Calculated properties

gas-phase proton-transfer reaction MoOCl₄ + HCOOH → MoO(HCOO)Cl₃ + HCl by r2SCAN-D4//ωB97X-D3(BJ) (remark: the same calculation in ωB97M-V missed its lab check on transition metals' reaction enthalpies) → ΔrH(298 K) -0.3 kJ/mol
the reaction CH3OH* → CH3O* + H* on Co(0001) by rev-vdW-DF2 → length of the breaking O-H bond in the transition state 1.30 Å, imaginary frequency of the transition state (magnitude, rigid slab) 1260 cm^-1, q_Bader(ads) at the TS -0.35 e, ΔZPE‡ (forward) -0.21 eV
t-phase ZrO₂ (space group P42/nmc) with 6.25 cation% Ce, clamped to the polar phase's (111) plane at +2% biaxial strain, in its own lowest orientation, one quasi-random Zr30Ce2O64 cell by r2SCAN (remark: the same calculation in r2SCAN+rVV10 missed its lab check; the tetragonal cell is distorted, and is tetragonal only on average; linear only in small fields) → direction-averaged clamped-strain static permittivity 64.9, static permittivity normal to the film at fixed strain, with its fourfold axis at about 55° to the film's normal 50.9, smallest principal component of the clamped static dielectric tensor 20.4, intermediate principal component of the static permittivity tensor (clamped) 52.2, maximum principal static dielectric constant, strain-clamped 122.2
lutetium-doped Hf₀.₅Zr₀.₅O₂, monoclinic P21/c polymorph, 6.25% cation-site substitution, 1.56% of O sites vacant as compensation, clamped to the polar phase's (111) plane at 0% biaxial strain, in its own lowest orientation, one quasi-random Hf15Zr15Lu2O63 cell by r2SCAN+rVV10 (remark: the monoclinic phase is strongly distorted) → mean Born dynamical charge of Lu 3.84 e, mean Born dynamical charge of Hf 5.20 e, mean Born dynamical charge of Zr 5.28 e, mean Born dynamical charge of O -2.62 e
amorphous InGaZnO₄ generated with a cooling rate of 270 K/ps, O atom (bonded to 2 In, 1 Ga and 1 Zn; 2.53 Å from the defect) at an O vacancy holding two H (charge +2; as one H on metal and a hydroxyl; the missing O was bonded to 2 In and 2 Ga; nearest metals Ga at 1.8 Å, In at 2.0 Å, Ga at 2.4 Å, In at 2.6 Å and In at 3.7 Å) by HSE06 on r2SCAN geometries (remark: such values missed their lab check; a learned potential made the glass) → ¹⁷O quadrupolar coupling constant C_Q 4.55 MHz
Si vacancy close to the interface of a Si₀.₅Ge₀.₅ epilayer pseudomorphically strained to Si(001), 3.5 Å into the Si0.5Ge0.5 from interface 1, at a site bonded to 2 Ge + 2 Si by HSE06 (remark: one site in one model; shallow levels aren't counted) → equilibrium trap charge state with the Fermi level at Ev of Si₀.₅Ge₀.₅ 0.00 e, q(EF = E_CBM), Si₀.₅Ge₀.₅ -2 e
the reaction cyclo[CCH(O)CH2CH2CCHCH2CH2]* → cyclo[CCH(O)CH2CH2CCHCH2CH]* + H* on Rh(211) by harmonic transition-state theory on rev-vdW-DF2 (remark: this method missed its lab check on barriers) → 200 °C forward rate constant, log10(k/s⁻¹) 11.8, 300 °C forward rate constant, log10(k/s⁻¹) 12.1, 400 °C forward rate constant, log10(k/s⁻¹) 12.3, log10(k_rev/s⁻¹) at 300 °C, per site at unit coverages 6.1
As dangling bond (backed by one Al, one Ga and one In) with O in place of the As near the interface of Al2O3 on As-terminated In0.5Ga0.5As(001), 1.1 Å into the In0.5Ga0.5As from interface 1, the upper As-terminated (001) face of In0.5Ga0.5As against Al2O3 by r2SCAN (remark: one site in one model; not checked against measurements) → passivation reaction energy (negative if exothermic) exchanging atoms with O2 molecules and grey As (Fermi level at mid-gap of In0.5Ga0.5As) -2.97 eV
AlHI₂(ads) on Cu(111) by detailed balance with unit sticking on RPBE//rev-vdW-DF2 (remark: the same calculation in rev-vdW-DF2 missed its lab check on binding energies) → desorption rate constant at 200 °C, log10(k/s⁻¹) 7.6, desorption rate constant at 300 °C, log10(k/s⁻¹) 9.1, desorption rate constant at 400 °C, log10(k/s⁻¹) 10.2
hcp elemental ruthenium [P6₃/mmc, No. 194], H hopping between interstitial positions, path: the lowest for long-range travel along one line by PBEsol (remark: this method missed its lab check) → minimum eigenvalue of ΔPij = Pij(saddle) − ⟨Pij(ground state)⟩, averaged over orientations, P being the elastic dipole tensor (positive for expansion) -1.1 eV, middle principal value of the elastic dipole difference between the transition state and the orientational average of the ground state, positive for expansion 3.7 eV, largest principal value of the saddle-point elastic dipole tensor relative to the orientationally averaged ground-state dipole tensor (positive for lattice expansion) 3.7 eV
wurtzite GaN [P63mc], interstitial Ag, net spin 1 μB at charge +2 and 0 μB at charge +1 by HISS (remark: this method missed its lab check) → ε(1+/2+) − Ev 0.58 eV, Ec − ε(1+/2+) 3.48 eV
3C-gallium monophosphide, P-site Si by DD-RSH-CAM (remark: this method missed its lab check) → ε(1−/0) − Ev 0.43 eV, Ec − ε(1−/0) 1.88 eV [observed: GaP (F-43m): defect level above the valence band 0.203 eV (for Si, acceptor, P site, optical or Hall); GaP (zincblende, F-43m): defect level above the valence band 0.21 eV (for Si, shallow acceptor, P site)]
clean TiN(100), ordered monolayer of the thiol C8H18S (R-SH → RS* + ½ H2, R = octyl), 3.74 molecules per nm², 1 per cell by rev-vdW-DF2 (remark: this kind of calculation missed its lab check) → molecular layer thickness, taken as the vertical distance from the uncoated surface's top atom to the layer's top atom, H not counted 9.3 Å
the gas-phase dissociation SiBr(OMe)3 → Si(OMe)3 + Br by ωB97M-V//ωB97X-D3(BJ) (remark: not checked against measurements) → BDE at 0 K 4.45 eV
[RuO₂F₂(H₂O)₂] in water, octahedral, triplet by ωB97M-V/SMD//B3LYP-D4 with 12 explicit outer waters → Σq_IAO(outer H2O) 0.33 e
TiAl3 [I4/mmm] by PBEsol on r2SCAN geometries → formation energy per atom -0.40 eV per atom [observed: TiAl3 (γ, I4/mmm): formation enthalpy -142.3 kJ/mol]
a-In–Ga–Zn–O with cation ratio In:Ga:Zn = 1:1:4, O atom (bonded to 1 In and 3 Zn at 1.97 to 2.12 Å), defect-free, quenched sample 3 by r2SCAN (remark: such values missed their lab check; a learned potential made the glass) → ¹⁷O quadrupolar coupling constant C_Q 2.16 MHz, asymmetry parameter of the nuclear quadrupole interaction 0.81
gas-phase dissociative electron attachment e⁻ + SnMe(OH) → SnMe + OH⁻ by CCSD(T)//ωB97X-D3(BJ) (remark: not checked against measurements) → thermodynamic energy threshold E_thr at 0 K 2.20 eV
gaseous ZnEt(SiMe3), name: ethyl(trimethylsilyl)zinc by r2SCAN-D4//ωB97X-D3(BJ) (remark: not checked against measurements; the ion is at best metastable) → adiabatic electron affinity -0.11 eV, E(neutral) − E(anion) at the anion's equilibrium geometry 0.47 eV
ion-pair production in the gas phase (e + SbBr₃ → SbBr₂⁺ + Br⁻ + e) by ωB97M-V//ωB97X-D3(BJ) (remark: not checked against measurements) → thermodynamic energy threshold E_thr at 0 K 7.55 eV
amorphous oxide of Ga and Zn in the atomic ratio 1:1, O atom (neighbours Ga at 1.79 Å (which has 3 O), Zn at 1.94 Å (5 O), Zn at 1.97 Å (4 O); 2.89 Å from the defect) at an O vacancy (charge +1; the missing O was bonded to 3 Ga; nearest metals Ga at 1.6 Å, Ga at 1.9 Å, Ga at 2.7 Å, Zn at 3.2 Å and Zn at 3.2 Å) by HSE06 on r2SCAN geometries (remark: not checked against measurements; a learned potential made the glass; this form is never the stable one in HSE06) → ¹⁷O isotropic hyperfine coupling constant -18.1 MHz, smallest-magnitude principal value of the ¹⁷O hyperfine tensor -1.1 MHz, intermediate-magnitude principal value of the ¹⁷O hyperfine tensor -1.5 MHz, largest-magnitude principal value of the ¹⁷O hyperfine tensor -51.7 MHz
InCl₂(H₂O)-AsH₂ + H₂O₂ reaction in water (In–As bond oxidation, cluster model of InAs), 3 further explicit waters, etchant at 1 mol/L, multistep oxidation by ωB97M-V/SMD//B3LYP-D4 (remark: this method missed its lab check; B3LYP-D4 and ωB97M-V disagree, so the saddle may be misplaced; probably too high, as this functional overestimates saddles with a long O-O bond; the metal has fewer neighbors than in many solids, so may react far more easily than its film; the metal may hold too few waters; ωB97M-V's barriers on metals are below measured ones) → in vacuo electronic energy contribution to the free energy of activation at 25 °C -4.4 kJ/mol, ΔΔG‡_solv (continuum model, 25 °C) 66.9 kJ/mol, contribution of the zero-point energy change to the free energy of activation at 25 °C -0.3 kJ/mol, thermal enthalpy correction to ΔG‡ (excluding ZPE) at 25 °C -0.3 kJ/mol, −TΔ‡S (25 °C) 54.6 kJ/mol
unpassivated, adsorbate-free Si(001) surface, 2×1, reaction PH3(g) → PH2* + H* (dissociative adsorption) at neighbouring atoms of two dimers in one row (bare Si and bare Si), 2.36 nm² cell by r2SCAN+rVV10 (remark: the path was followed in a higher electronic state) → d_P-Si (new bond, final state) 2.27 Å, d_H-Si (new bond, final state) 1.49 Å
surface reaction Al(CH₃)Br₂_ads → AlBr₂_ads + CH₃_ads over W(110) by optB88-vdW//rev-vdW-DF2 (remark: the same calculation in rev-vdW-DF2 missed its lab check; only an estimate, as no saddle converged; a reactant or product has no intact minimum) → TS energy vs. gas-phase reactant -0.76 eV
cubic aluminium arsenide, Al-site P, charge +2, no free-carrier scattering, 1e20 defects/cm³ by HSE06 (partly with r2SCAN force constants) + T-matrix and Boltzmann transport (remark: the same calculation in r2SCAN missed its lab check on dopants that give free carriers; the defect's scattering is probably a little low) → kL (T = 200 K) 86.6 W/mK, kL (T = 400 K) 45.6 W/mK, kL (T = 600 K) 30.9 W/mK
(101) facet of SiO₂ (α-cristobalite) terminated by NH₂ at an areal density of 4.9 nm⁻², band of the rock of CH3 bonded to C (the 2nd highest in wavenumber of 4 such; 3 modes per cell) at the reacting site after the step N-H* + Hf(NEtMe)4 → N-Hf(NEtMe)3* + HNEtMe, 1.6 nm² cell by PBEsol (remark: not checked against measurements; one of several forms of this termination; the product may have lower forms; rough, from few k-points) → in-plane infrared intensity Ix + Iy per cell 16 km/mol
the gas-phase reaction SiH3CH3 → SiHCH3 + H2 by transition-state theory on ωB97M-V//PBE0-D3(BJ) with Lindemann falloff (remark: this method missed its lab check on main-group rates) → log10 k (s⁻¹) at 300 °C in 100 Pa N₂ -9.2
Ruddlesden-Popper phase Sr₃Ti₂O₇ with 2 Pb substituted for Sr in a cell of 2 formula units, lowest arrangement found, stress-free, space group P-1, the ideal Ruddlesden-Popper cell's axes a ≤ b by LDA (remark: the same calculation in PBEsol on the r2SCAN+rVV10 structure missed its lab check) → high-frequency dielectric constant along a 6.50, ion-clamped dielectric constant along b 6.36, cc component of the high-frequency dielectric tensor ε∞ 6.17
Ga₂O₃ in the amorphous phase, Ga atom (bonded to 4 O at 1.86 to 1.88 Å), defect-free, quenched sample 4 by r2SCAN with semicore states (remark: such values missed their lab check; a learned potential made the glass) → NQCC C_Q for Ga-71 -21.3 MHz
Si₀.₅Ge₀.₅(100)-(2×1) with one H on each dimer atom, after exchanging 4.9 H per nm² for Br, 1.23 nm² cell by r2SCAN+rVV10 (remark: from a provisional projection; one random arrangement of the alloy) → mean ICOHP of the intact back bonds to Ge, Si before the modification (surface Ge bonded to 1 Br of the added atoms) -5.14 eV, mean ICOHP of the intact back bonds to Ge, Si after the modification (surface Ge bonded to 1 Br of the added atoms) -5.02 eV
bare Al(111) following nitrogen adsorption, 14.5 × 10¹⁴ cm⁻² N added, removal of one surface atom as Al(g), 0.83 nm² cell by rev-vdW-DF2//r2SCAN+rVV10 (remark: not checked against measurements; a rebuilt layer, which a real surface needn't reach; an upper bound) → energy cost of removal at the easiest site found, with any ligands abstracted from the surface 4.33 eV
V₈N [P4₂/mnm, No. 136], r2SCAN structure by HSE06 → Fermi velocity averaged over the Fermi surface 3.42 ×10⁵ m/s